Calculations on In5AlSb4As2 (P3m1) with r2SCAN50 yield a theoretical band gap of 2.02 eV.
With HSE12s+SOC, we obtain for SrPd2Al (Pmmn) a theoretical band gap of 0.00 eV.
Calculations on Zr2SSeTe2 (P3m1) (+1% uniaxial strain along [11-20], other dimensions held) with HSE06+D3(BJ) yield a theoretical band gap of 0.00 eV.
With PBEsol, we obtain for BaPdGe3 (I4mm) (-2% uniaxial strain along [110]) a lowest optical phonon at the zone centre (negative if imaginary) of 98.48 cm⁻¹.
Calculations on Sr2Ta2O7 (C2/m) with TPSS (remark: doubtful: it includes the strain energy of another functional's geometry) yield a formation energy of -2.99 eV/atom.
With SevenNet-l3i5 (machine-learned potential), we obtain for V4GaGe (P4/mmm) (+1% biaxial strain in the (001) plane) a lowest optical phonon at the zone centre (negative if imaginary) of 105.4 cm⁻¹.
Calculations on Y2ZnTiO6 (R-3) with B1WC yield a theoretical band gap of 4.72 eV.
With PBEsol, we obtain for Mg2CdZnTe4 (P-4m2) (at 6 GPa) (remark: doubtful: two programs disagree under PBEsol) a birefringence (extraordinary less ordinary index) of -0.037.
With optB88-vdW, we obtain for LuF3 (P-3m1) a theoretical band gap of 6.67 eV.
With r2SCAN+rVV10, we obtain for Ru5IrNi3 (P31m) a formation energy of 0.15 eV/atom.
With PBEsol, we obtain for Cr2Fe3CoGa2C2 (Fmmm) a volume of 10.5 Å³/atom.
With PBEsol, we obtain for Hg2Zn3SSe4 (R3m) (+1.2% biaxial strain in the (11-20) plane) an energy relative to the unstrained cell of 2.200 meV/atom and a mean in-plane stress, positive in tension of 1.213 GPa.
Calculations on CaRhNiSi2 (I-4m2) with HISS yield a lowest optical phonon at the zone centre (negative if imaginary) of 177.1 cm⁻¹.
Calculations on Cd4MgHgSe5Te (Cm) with r2SCAN+D3(BJ) yield a volume of 29.1 Å³/atom.
Calculations on Pb3SnO6 (R-3) with LDA yield an elastic Debye temperature of 327.9 K.
With r2SCAN, we obtain for Zn2Hg2SeTe3 (Pmm2) a volume of 30.3 Å³/atom.